1. Cd1 Se5 Zn4 (I-4m2): HSE06 hybrid DFT formation energy from the elements -0.84 eV atom⁻¹
2. LiBeP (R-3m): SCAN calculated smallest direct gap 2.558 eV
3. CaLi2SiSTe3 (Cm): r2SCAN meta-GGA lowest ω_opt(Γ) (< 0 if imaginary) 65.07 1/cm, orientationally averaged electronic relative permittivity εr,∞ 6.070, n∞ (orientational average) 2.464
4. Al2 O5 Zn2 (Ima2): MS1 formation energy from the elements -2.29 eV atom⁻¹
5. Ag1 Br2 Li3 (I4/mmm): r2SCANh calculated smallest direct gap 0.800 eV
6. F2 Fe1 O2 Pb2 (I4/mmm): HSE06 hybrid DFT lowest ω_opt(Γ) (< 0 if imaginary) -71.37 1/cm
7. Cd1 Cs1 Na1 S2 (I-4m2): r2SCAN meta-GGA electron effective mass 0.28 m₀
8. Al1 In1 Sc2 (Pmmm): HSE12s (remark: without LO-TO splitting) ω_max(Γ) 266 1/cm
9. Pb1 Sr3 Te4 (P4/mmm): SevenNet-0 (machine-learned potential) bulk modulus B 31 GPa
10. ZrGe2CuN (P4/mmm): DFT (PBEsol) lowest ω_opt(Γ) (< 0 if imaginary) -277.9 1/cm
11. Ir1 Rh1 Sb2 Ti2 (P-4m2): PET-OMAD-S (machine-learned potential) bulk modulus B 140 GPa
12. C1 Co2 Fe1 Ga1 (P4/mmm): DFT (PBEsol) volume per atom 10.1 Å³ per atom
13. niobium monoselenide (P6_3/mmc): r2SCAN meta-GGA formation energy from the elements -0.67 eV atom⁻¹
14. As4 Ca4 Hg3 Zn1 (P1): DFT (PBEsol) volume per atom 24.2 Å³ per atom
15. Al1 In1 P1 Sb1 (R3m), uniaxial strain ε = -1.2% along [1-100]: r2SCAN meta-GGA E(ε) − E(0) 0.989 meV/atom, tension-positive uniaxial stress -0.964 GPa
16. Au3NbSeTe3 (R3m): r2SCAN0 calculated smallest direct gap 2.748 eV
17. α-manganese monoselenide (Fm-3m): DFT (PBEsol) (remark: not the ground state) net magnetic moment μ 2.16 μ_B/atom
18. cubic aluminum monophosphide: HSE06 hybrid DFT calculated band gap Eg 2.34 eV; vs expt.: band gap = 2.45 eV (300 K)
19. PbGeSi4 (Imm2): MN12-SX calculated band gap Eg 0.50 eV
20. Ni5 V1 (Cmmm): DFT (PBEsol) volume per atom 10.6 Å³ per atom
21. C2 Si1 Ti1 (R3m), +2% biaxial strain parallel to (0001): SCAN+rVV10 E(ε) − E(0) 11.65 meV/atom, mean in-plane stress (negative in compression) 7.781 GPa
22. CdGePBi (I212121): HISS volume per atom 27.3 Å³ per atom
23. Mo1 Zn6 (Fm-3m): r2SCAN meta-GGA electron-phonon interaction constant lambda 0.429, electronic mean free path at T = 300 K 12.99 nm
24. Co3 Fe2 Mn1 (P4/mmm): HSE06 hybrid DFT formation energy from the elements -0.34 eV atom⁻¹
25. Ge1 Hg1 Te1 (P3m1): DFT-LDA volume per atom 25.1 Å³ per atom
26. Cr1 Ir3 Ni3 V1 (P-6m2): r2SCAN meta-GGA (remark: doubtful: two programs disagree under PBEsol) mass density 14.12 g/cc
27. MgBe4SSe4 (I-4m2): r2SCAN meta-GGA formation energy from the elements -1.05 eV atom⁻¹
28. As1 Bi2 P1 Rb4 Sr4 (I4mm): MACE-MPA-0+D3(BJ) (machine-learned potential) volume per atom 40.2 Å³ per atom
29. Cd8S6SeTe (R3m), +1% uniaxial strain along [0001]: DFT (PBEsol) (remark: without LO-TO splitting) ω_max(Γ) 289 1/cm
30. Al2 B1 N3 (Cmc2_1): r2SCAN meta-GGA calculated smallest direct gap 5.493 eV
31. O4 Ra3 Se2 Sr3 (P-1): HSE06 hybrid DFT calculated band gap Eg 2.76 eV
32. VPd2Ag (P4/mmm): DFT (PBEsol) ρ0λ averaged over transport directions 7.508 10⁻¹⁶ Ω m², product of resistivity and electron mean free path in the ab plane 6.621 10⁻¹⁶ Ω m², out-of-plane (c-axis) ρλ product 10.26 10⁻¹⁶ Ω m², Hill-averaged Poisson ratio 0.343, polycrystalline P-wave velocity 4.973 km s⁻¹, speed of sound (shear waves, polycrystal) 2.432 km s⁻¹